Computed values

Q: What does PBE-1/2 give for Rb2K4O3 (space group C2/m)?
A: The E_g^dir − E_g (PBE-1/2) is 0.12 eV.

Q: What does r²SCAN+rVV10 give for ThMnPN (space group P4/nmm, No. 129)?
A: The ΔE_f is -1.5 eV/atom.

Task: estimate the r²SCAN+U result for orthorhombic samarium manganite.
Answer: ΔE_f -3.0 eV/atom

Q: What does r2SCAN give for stannite-type copper zinc silicon sulfide?
A: The crystal density is 4.05 g/cm^3, the ΔE vs. competing phases is 5 meV per atom and the cohesive energy (E_coh) is 3.89 eV/atom.
Experimentally, Cu2ZnSiS4 (orthorhombic wurtz-stannite, Pmn21) has a density of 3.97 g/cm³ (calculated from X-ray cell).

Q: What does r2SCAN give for Sr4Ni3O9 (space group Imm2, No. 44)?
A: The ΔE_f is -2.1 eV/atom.

Task: estimate the r2SCAN result for Ca5Pd6Ge6 (space group Im-3m, No. 229).
Answer: magnetic moment 0.0 Bohr magnetons per atom

Task: estimate the HSE06 result for A-type neodymium oxide (remark: 4f levels left out).
Answer: computed E_g (direct) 5.66 eV
In the lab, Nd2O3 (C-form, Ia-3) shows an optical gap of 4.0 eV (film, 298 K, UV absorption edge).

Q: What does r2SCAN give for tavorite lithium cobalt fluorosulfate?
A: The ΔE_f is -1.8 eV/atom.

Task: estimate the r2SCAN result for Sc2MnCo4Al (space group R-3m, No. 166).
Answer: magnetic moment 0.0 Bohr magnetons per atom

Task: estimate the r²SCAN+U result for NaNi2TeO6 (space group C2, No. 5).
Answer: magnetic moment 0.0 Bohr magnetons per atom

Q: What does r2SCAN give for ScCoSi (space group P-62m, No. 189) (remark: the magnetic order is undecided)?
A: The maximum atomic magnetic moment μ_max is 1.36 μB, the saturation magnetic polarisation J_s is 0.00 T and the spin polarization ratio at the Fermi energy (absolute value) is 0.0 %.

Task: estimate the r2SCAN result for TiPdP (space group P-62m).
Answer: compression modulus 174 GPa

Q: What does r2SCAN give for FeNi3H (space group Pm-3m, No. 221)?
A: The crystal density is 8.46 g/cm^3, the ΔE vs. competing phases is 46 meV per atom, the cohesive energy (E_coh) is 4.25 eV/atom and the density of states at the Fermi level is 0.29 per eV per atom.

Task: estimate the r2SCAN result for ScPdP (space group Pnma, No. 62).
Answer: crystal density 6.40 g/cm^3, cohesive energy (E_coh) 5.17 eV/atom and density of states at the Fermi level 0.03 per eV per atom

Task: estimate the the learned potential PET-OMATPES, at its own relaxed structure and not DFT's result for Ag5FeCl8 (space group C2/m).
Answer: volume after relaxation with a machine learning potential 22.71 Å3/atom, ML-potential energy of formation for structures optimised with the same potential -0.704 eV/atom and MLIP energy above competing phases (MLIP-relaxed structures) 55 meV per atom

Task: estimate the r2SCAN result for BaMg2Sb2 (space group I4/mmm).
Answer: crystal density 4.60 g/cm^3, ΔE vs. competing phases 43 meV per atom and cohesive energy (E_coh) 3.04 eV/atom
In experiments on BaMg2Sb2 (Al2CaSi2 type, P-3m1), the density is 4.47 g/cm³ (X-ray density).

Q: What does r2SCAN give for TbRhSb (space group P6_3mc, No. 186)?
A: The compression modulus is 110 GPa.

Task: estimate the PBE result for Na2LiCuTe2 (space group Ibam, No. 72).
Answer: computed bandgap 1.2 eV

Q: What does r²SCAN+rVV10 give for HfTi2O6 (space group P4_2/mnm, No. 136)?
A: The shear modulus of elasticity is 112 GPa and the elastic modulus is 287 GPa.

Q: What does PBE give for Cs5LiSb2 (space group R-3m, No. 166) (no spin)?
A: The crystal density is 3.92 g/cm^3 and the cohesive energy (E_coh) is 1.74 eV/atom.

Q: What does r2SCAN give for Sr2GaPaO6 (space group P2_1/c, No. 14)?
A: The ΔE_f is -3.2 eV/atom.

Task: estimate the HSE06 result for Cs2KTlF6 (space group Fm-3m).
Answer: atomic volume 21 Å3/atom

Task: estimate the PBEsol result for MnNb2O7 (space group C2/c, No. 15).
Answer: crystal density 5.37 g/cm^3

Task: estimate the r2SCAN result for Ti5Se4 (space group I4/m).
Answer: shear modulus of elasticity 44 GPa and elastic modulus 113 GPa

Task: estimate the r²SCAN+U result for Fe3O(TeO3)3Cl (space group P2_1/c, No. 14).
Answer: atomic volume 14 Å3/atom

Task: estimate the HSE06 result for ScCm3O6 (space group P2_1/c, No. 14).
Answer: computed bandgap 4.6 eV

Q: What does r²SCAN+D3 give for BaMgZnBi2 (space group Pnma, No. 62)?
A: The crystal density is 6.88 g/cm^3 and the ΔE vs. competing phases is 65 meV per atom.

Task: estimate the r2SCAN result for Ca2GaTaO6 (space group R-3, No. 148).
Answer: magnetic moment 0.0 Bohr magnetons per atom

Q: What does PBE+U give for double perovskite barium manganese tungstate?
A: The atomic volume is 14 Å3/atom.

Task: estimate the HSEsol result for NaGaTe2 (space group I4/mcm).
Answer: magnetic moment 0.0 Bohr magnetons per atom

Task: estimate the r²SCAN+U result for Ag3NiCl8 (space group R-3, No. 148) (element: Li).
Answer: average Li binding energy at interstitial sites 3.84 eV/atom, average Li insertion potential vs. Li metal 3.84 V, relative volume change on filling with lithium 6.6 % and moles of Li atoms taken up per mole of host formula units 3

Q: What does r2SCAN give for CePtCu4 (space group F-43m, No. 216)?
A: The crystal density is 11.18 g/cm^3, the ΔE vs. competing phases is 56 meV per atom, the cohesive energy (E_coh) is 4.55 eV/atom and the density of states at the Fermi level is 0.85 per eV per atom.